Calculated properties

cubic MgO (magnesium oxide) in Fm-3m, no. 225, pair made of a N dopant on an O site and a Na dopant on a Mg site (N_{O}–Na_{Mg}), -1 charge state, total spin 1/2, approximate point group C_4v by r2SCAN on HSE06 geometries -> net spin on all the Mg atoms 0.04 electrons, net spin on all the N atoms 0.81 electrons, net spin on all the Na atoms 0.03 electrons, net spin on all the O atoms 0.12 electrons